DFT results

| crystal | symmetry | method | formation energy [eV/atom] |
|---|---|---|---|
| monoclinic Mo3WSe4S4 | Cm | rVV10 | -0.76 |
| orthorhombic ScHf2Al3 | Imma | PET-OMAD-S (machine-learned potential) | -0.39 |